am-Al2O3 with a surface OH concentration of 7.2 per nm², surface O atom (bonded to 2 Al; 4.9 Å below the adsorbate-free surface's top heavy atom) beside reacted Mo(NtBu)2(NMe2)2 (turned into C12H31MoN4 (with H from the slab, on O)), coverage 0.45 per nm²
functional: PBEsol ΔSCF on r2SCAN+rVV10 geometries
remark: its lab check passed, but had no case like this; one small patch, and a learned potential made the glass; the surface is metastable, as it has a lower form; other products may be lower
O 1s binding energy (referenced to the vacuum level of the adsorbate-free surface, calibrated to one measured line): 534.67 eV
O 1s core-level shift with respect to the substrate line: -1.37 eV